First-principles data

Q: What does r2SCAN+rVV10 give for the reaction Si2Cl6(g) → Si2Cl5* + Cl* (dissociative adsorption) at two bonded surface atoms (bare Si and bare Si) on (110)-oriented Si with an otherwise H-saturated surface (lateral cell size 1.25 nm²)?
A: The zero-point correction to the activation barrier (from the adsorbed state) is 0.01 eV, the zero-point correction to the transition-state energy (relative to the separated reactants) is 0.01 eV, the zero-point correction to the adsorption energy before reaction is 0.01 eV and the zero-point correction to the reaction energy (from the separated reactants to the product) is 0.04 eV.

Task: estimate the r2SCAN+rVV10 result for the ligand transfer F* + Hhfac → hfac* + HF, which hands hfac to a top Si atom (originally bonded to 3 O and 1 F) on α-cristobalite SiO2(101) with 4.9 F per nm² (1.63 nm² cell).
Answer: zero-point correction to the activation barrier (from the adsorbed state) -0.08 eV, zero-point correction to the transition-state energy (relative to the separated reactants) -0.06 eV, zero-point correction to the adsorption energy before reaction 0.02 eV and zero-point correction to the reaction energy (from the separated reactants to the separated products) -0.10 eV

Q: What does r2SCAN+rVV10 give for the reaction H* + H* → H2(g) (recombinative desorption) at neighbouring atoms of two dimers in one row (Ge-H and Ge-H) on otherwise clean Si(001)-2×1, with its top two layers of Ge (lateral cell area of 2.36 nm²) (remark: the reference surface relaxed to a lower form)?
A: The zero-point correction to the activation barrier is -0.11 eV and the zero-point correction to the reaction energy (to the separated products) is -0.13 eV.

Task: estimate the r2SCAN+rVV10 result for the reaction BH3(g) → BH2* + H* (dissociative adsorption) at the two atoms of one dimer (bare Ge and bare Ge) on otherwise H-saturated Ge(001)(2×1) (lateral cell area of 2.56 nm²).
Answer: zero-point correction to the activation barrier (from the adsorbed state) -0.05 eV, zero-point correction to the transition-state energy (relative to the separated reactants) 0.04 eV and zero-point correction to the adsorption energy before reaction 0.08 eV